DFT results

Within r2SCAN with HSE06 band edges, a Gd(Ga) center in CuAu-ordered Ga0.5Al0.5As (space group No. 115) (alloy with ordered site occupancies, growth conditions best suited to forming the defect, μ_Gd − μ_Gd(elemental) = -3.61 eV, μ_Ga − μ_Ga(elemental) = -0.9 eV) (remark: the guest's 4f shell is frozen; not checked against measurements) is found to have an E_f(q = 0, EF = E_VBM) of 2.22 eV and a formation energy with the Fermi level at midgap of 2.22 eV.